Crystal, Symmetry, Case, Functional, Remark, Result
AlMnSm3S7(10-10) surface, P6_3, terminated by a half layer of Mn over 2 S, r2SCAN meta-GGA, 4f moments left out, moment within spheres of topmost atoms (Mn) 3.94 μB
BaMn2O9P2(10-1) surface, C2, terminated by O over O and O, r²SCAN+U, -, moment within spheres of topmost atoms (Mn) 3.33 μB
CeYb3S6, P21/m, "(10-3) surface, ending in S over 2 S", r²SCAN+rVV10, -, moment within spheres of topmost atoms (Yb) 0.62 μB; moment within spheres of topmost atoms (Ce) 0.09 μB
Fe5SiB2(101) surface, I4/mcm, terminated by a half layer of Si over Fe, r2SCAN meta-GGA, -, moment within spheres of topmost atoms (Fe) 2.73 μB
Co3Mg2O8(001) surface, P-1, terminated by Mg over 4 O, r²SCAN+U, -, moment within spheres of topmost atoms (Co) 0.89 μB
YbNdS3(011) surface, Cmcm, "terminated by S over S, S and Nd2Yb2", r2SCAN meta-GGA, 4f moments left out, moment within spheres of topmost atoms (Yb) 0.69 μB
VTe2(001) surface, C2/m, terminated by Te over V, r²SCAN+rVV10, -, moment within spheres of topmost atoms (V) 1.55 μB
Np(P2S6)2, I41/a, "(100) surface, ending in PS over S", r2SCAN meta-GGA, -, moment within spheres of topmost atoms (Np) 2.95 μB
NiCo3Y2(0001) surface, R-3m, terminated by a half layer of Ni over Y, r2SCAN meta-GGA, -, moment within spheres of topmost atoms (Co) 1.65 μB
Ba2NiWO6, Fm-3m, "(110) surface, ending in 2 O over Ba2NiWO2", r²SCAN+U, -, moment within spheres of topmost atoms (Ni) 1.60 μB
CsScUSe5, Cmcm, "(010) surface, ending in 2 Se over Cs", r²SCAN+rVV10, -, moment within spheres of topmost atoms (U) 1.98 μB
ZnMn2Te4, Fd-3m, "(111) surface, ending in half a plane of Mn over Zn", r²SCAN+rVV10, -, moment within spheres of topmost atoms (Mn) 4.33 μB